TiNb2O7 [Cm]
functional: r2SCAN meta-GGA
computed Kane energy E$_P$ of the lowest direct interband transition: 0.11 eV

MgCdSn$_2$P$_4$ (magnesium cadmium tin phosphide) [#7]
functional: r2SCAN meta-GGA
computed Kane energy E$_P$ of the lowest direct interband transition: 3.40 eV
computed absorption onset offset E$_{onset}$ − E$_g$: 0.11 eV

beta-K$_2$Te$_2$
functional: r2SCAN+rVV10
computed Kane energy E$_P$ of the lowest direct interband transition: 0.89 eV

Na$_2$AsH [#63]
functional: r2SCAN meta-GGA
computed Kane energy E$_P$ of the lowest direct interband transition: 4.99 eV
computed absorption onset offset E$_{onset}$ − E$_g$: 0.03 eV

Cs$_2$BaO$_2$ (cesium barium oxide) [#60]
functional: r2SCAN+rVV10
computed Kane energy E$_P$ of the lowest direct interband transition: 0.00 eV

LiMnP$_2$ (lithium manganese phosphide) [#194], gap: G0W0, wavelength: 1064, thickness: 500
functional: r2SCAN meta-GGA
computed Kane energy E$_P$ of the lowest direct interband transition: 0.43 eV

NaGeNSe [#29]
functional: r2SCAN+rVV10
computed Kane energy E$_P$ of the lowest direct interband transition: 0.53 eV

K3B6O10Cl [R3m], gap: HSE06, wavelength: 532, thickness: 500
functional: r2SCAN meta-GGA
computed Kane energy E$_P$ of the lowest direct interband transition: 0.87 eV

NaSr4B3N6 [Im-3m], gap: HSE06, wavelength: 589, thickness: 500
functional: r2SCAN meta-GGA
computed Kane energy E$_P$ of the lowest direct interband transition: 0.00 eV

chalcopyrite CuGaSe$_2$
functional: r2SCAN meta-GGA
computed Kane energy E$_P$ of the lowest direct interband transition: 2.17 eV

InOI [#59]
functional: r2SCAN+rVV10
computed Kane energy E$_P$ of the lowest direct interband transition: 0.78 eV

NaCaTaS$_4$ (sodium calcium tantalum sulfide) [#62]
functional: r2SCAN+rVV10
computed Kane energy E$_P$ of the lowest direct interband transition: 0.04 eV